Simulation summary

Compound & Symmetry & Method & Remark & Heat of formation [eV per atom] & experiment \\
\hline
Ti$_{2}$TaGe$_{3}$ & Pmmm & DFT-HSE06 & - & -0.29 & - \\
Ba$_{2}$Sr$_{2}$P$_{2}$O & I4/mmm & DFT-PBEsol & - & -1.61 & - \\
Pb2SnSSe2 & P-3m1 & DFT-r2SCAN & - & -0.59 & - \\
In$_{2}$S$_{3}$ & R$\bar{3}$m & SCAN & doubtful: it includes the strain energy of another functional's geometry & -0.70 & In2S3 (I41/amd): formation enthalpy = -82.8 kcal/mol (Knudsen mass spectrometry) \\
Li2InAsS4 & I-42m & DFT (LDA) & - & -0.68 & - \\
BiTaO$_{4}$ & I4$_{1}$/a & DFT-HSE06 & - & -2.18 & - \\
MgCuZn$_{3}$O$_{5}$ & Imm2 & SOGGA & - & -1.42 & - \\
V$_{3}$IrPt$_{2}$ & C2/m & DFT-PBEsol & - & -0.57 & - \\
AgCuCdSnSe$_{4}$ & I$\bar{4}$ & vdW-DF3-opt1 & doubtful: it includes the strain energy of another functional's geometry & -0.30 & - \\
Ag3CuAl4 & P4/mmm & MACE-MPA-0 (machine-learned potential) & - & -0.05 & - \\
Sr$_{2}$CdSe$_{2}$F$_{2}$ & P$\bar{4}$m2 & PET-MAD-S 1.6 (machine-learned potential) & - & -2.73 & - \\
BaSO4 & Cmcm & r2SCAN+D4 & doubtful: it includes the strain energy of another functional's geometry & -2.46 & BaSO4 (Pnma): formation enthalpy = -1473.2 kJ/mol, or -2.5448 eV/atom (298 K) \\
WRu$_{3}$ & Pmmn & TM & doubtful: it includes the strain energy of another functional's geometry & -0.04 & - \\
Ag$_{2}$Ru$_{5}$ & I4/mmm & r2SCAN+SOC & - & 0.25 & - \\
sodium indium ruthenium hydride (NaInRuH6) & P312 & DFT (LDA) & - & -0.27 & - \\
TiTaPdAl3 & Amm2 & vdW-DF3-opt1 & - & -0.47 & - \\
Zr$_{2}$NiPb & P2$_{1}$/m & N12 & - & -0.26 & - \\
Gd2O3 & R-3c & DFT-PBEsol & - & -3.49 & Gd2O3 (body-centred cubic, Ia-3): formation enthalpy = -433.9 kcal/mol (298.15 K) \\
Zr$_{2}$CSn & R$\bar{3}$m & optB86b-vdW & - & -0.84 & - \\
BaTeF$_{6}$ & Fm$\bar{3}$m & DFT-PBEsol & - & -2.79 & - \\
Hf$_{2}$Ti$_{3}$N$_{4}$ & P$\bar{3}$m1 & DFT-PBEsol & - & -1.72 & - \\
beta-Y2Si2O7 & C2/m & SCAN & doubtful: it includes the strain energy of another functional's geometry & -3.60 & - \\
LuAlB$_{2}$O$_{6}$ & R$\bar{3}$ & r2SCAN+D3(BJ)-ATM & doubtful: it includes the strain energy of another functional's geometry & -3.18 & - \\
BaCl2 & P-62m & r2SCAN+D3(BJ)-ATM & - & -3.02 & BaCl2 (Pnma): formation enthalpy = -860 kJ/mol (standard enthalpy, from Born-Haber cycle data) \\
BaMgAl$_{3}$ & I$\bar{4}$m2 & AM05 & - & -0.15 & - \\
Cd$_{3}$HgZn$_{3}$S$_{7}$ & R3m & DFT (LDA) & - & -0.69 & - \\
ordered HgS$_{0.75}$Se$_{0.25}$ & Pmn2$_{1}$ & DFT-HSE06 & - & -0.26 & - \\
InGa3P2Sb2 & Pm & DFT-HSE06 & - & -0.25 & - \\
Ga3AlN2P2 & P3m1 & DFT-r2SCAN & - & -0.45 & - \\
CsBa2O6At & R-3 & BEEF-vdW & - & -1.72 & - \\
LiSc$_{2}$NbO$_{6}$ & R3 & vdW-DF2 & doubtful: it includes the strain energy of another functional's geometry & -3.39 & - \\
CsKSe & F$\bar{4}$3m & DFT-r2SCAN & - & -1.25 & - \\